Computed values

With HSE06 ΔSCF on r2SCAN geometries, we obtain for the gallium–lithium complex (Ga(Zn)–Li(Zn)) in monoclinic indium gallium zinc oxide in No. 10 (Ga and Zn ordered in rows, charge 0, atom: O with 2 Ga at 1.87 to 2.04 Å, 1 Zn at 1.96 Å and 1 Li at 1.97 Å, 2.0 Å from the defect) (remark: such values missed their lab check) an O 1s BE shift referenced to the same crystallographic site in the pristine host of -0.38 eV and an O 1s BE shift referenced to the mean over O sites in the pristine host of -0.31 eV.